First-principles data

Substitutional C on the O site in monoclinic gallia (charge +4, at a 4-fold site of Ga and a 3-fold site of O, C1 symmetry, local vibrational mode: the highest of 3 found about its light atoms) was studied in RPBE at r2SCAN's lattice (remark: its lab check passed, but had no case like this; further local modes may be missing), where its harmonic mode frequency ω (80-site supercell, Brillouin zone sampled at one point) equals 1466 cm-1.
A gain peak (mostly the antisymmetric Si-H stretch of SiH2 bonded to Si) in the infrared difference spectrum (after less before, reacting groups only, field normal to the surface, 20 cm-1 line width) of the step Si2H6(g) → Si2H5* + H* (at the two atoms of one dimer (bare Si and bare Si)) on clean 2×1-reconstructed Si(001) surface (2.4 nm² cell) was studied in r2SCAN+rVV10 (remark: the product may have lower forms), where its ν̃_harm equals 2217 cm-1.